Computed values

crystal & symmetry & system & functional & result \\
\hline
wurtzite AlN & P63mc & Be on Al's site, charge -1 & DFT-r2SCAN & ⟨q_Bader⟩ over 4 N atoms at 1.8 Å from the defect centre -2.39 e; ⟨q_Bader⟩ over 6 Al atoms at 3.0 Å from the defect centre 2.40 e; ⟨q_Bader⟩ over 5 Al atoms at 3.1 Å from the defect centre 2.40 e; Bader charge of one N atom 3.1 Å from the defect center -2.40 e \\
wurtzite gallium nitride & P6_3mc, hexagonal & Be-H pair (Be_Ga–H_i), charge 0 & DFT-r2SCAN & Bader charge of one N atom 3.8 Å from the defect center -1.61 e \\